{"formula": "amorphous InGaZnO₄ generated with a cooling rate of 3 K/ps", "case": "In atom (bonded to 6 O; 2.45 Å from the defect) at interstitial H (charge -1; as a hydroxyl; nearest metals In at 2.5 Å, In at 2.5 Å, In at 2.7 Å, Zn at 2.8 Å and Zn at 2.8 Å)", "xc": "r2SCAN", "remark": "such values missed their lab check, which had only other elements; a learned potential made the glass; it may ionize in a larger cell; metals trap two of the electrons, and in HSE06 such forms are almost never as stable as charge +1; includes a lasting rearrangement of the glass; the sign means little, as η is near 1", "C_Q(¹¹⁵In) [MHz]": 183, "EFG asymmetry parameter η": 0.91}